amorphous HfO2 bearing 6.7 fluorine atoms per square nanometer, reaction Ru(tmm)(CO)3 → Ru(tmm)(CO)2* + CO (Ru(tmm)(CO)3 = tricarbonyl(trimethylenemethane)ruthenium) at a full inhibitor layer of butanethiol (bound by BuSH + F* → C4H9S* + HF; 4.2 per nm²), 1.19 nm² surface unit cell, gas-phase pressure of 10 Pa | transition-state theory on optB88-vdW//r²SCAN+rVV10 (remark: not checked against measurements; a higher saddle may lie on the way; a surface atom is drawn up, over an unknown barrier; an unconfirmed saddle; one patch of a glass that a learned potential made; the slab has a lower form; with estimated vibrations) | lg(r_net / s⁻¹) per site, competing pathways excluded, T = 150 °C: -27.1 | lg(r_net / s⁻¹) per site, competing pathways excluded, T = 250 °C: -22.1 | lg(r_net / s⁻¹) per site, competing pathways excluded, T = 350 °C: -18.7
amorphous SiO2 with 4.1 OH per 100 Å² of surface, reaction O-[C3H9Si]* + Si(NCO)4 → O-Si(NCO)3* + [C3H9Si]NCO at a full inhibitor layer of (dimethylamino)trimethylsilane (bound by SiMe3(NMe2) + H* → SiC3H9* + C2H7N; 2.8 per nm²), less one molecule per cell,, 1.45 nm² surface unit cell, gas-phase pressure of 10 Pa | transition-state theory on optB88-vdW//r²SCAN+rVV10 (remark: not checked against measurements; one patch of a glass that a learned potential made; the slab has a lower form; with estimated vibrations) | lg(r_net / s⁻¹) per site, competing pathways excluded, T = 150 °C: -19.7 | lg(r_net / s⁻¹) per site, competing pathways excluded, T = 250 °C: -16.4 | lg(r_net / s⁻¹) per site, competing pathways excluded, T = 350 °C: -14.2
bare TiN(100), reaction [C4H10N]* + Mo(CO)6 → [C4H10N]Mo(CO)5* + CO at a full inhibitor layer of butylamine (bound by BuNH2 → C4H10N* + ½ H2; 5.6 per nm²), less one molecule per cell,, 1.78 nm² cell, gas at 10 Pa | transition-state theory on optB88-vdW//r²SCAN+rVV10 (remark: not checked against measurements; from a constrained structure, not a true saddle; with estimated vibrations) | lg(r_net / s⁻¹) per site, competing pathways excluded, T = 150 °C: -17.1 | lg(r_net / s⁻¹) per site, competing pathways excluded, T = 250 °C: -14.2 | lg(r_net / s⁻¹) per site, competing pathways excluded, T = 350 °C: -12.2